| crystal | symmetry | method | remark | result |
|---|---|---|---|---|
| Rb2NaInI4 | P2/m | DFT (PBEsol) | - | bulk elastic modulus 14 GPa |
| Y2RuZn | P4/mmm | HSE06 hybrid DFT | without LO-TO splitting | highest phonon wavenumber at q = 0 (without LO–TO splitting) 204 cm⁻¹ |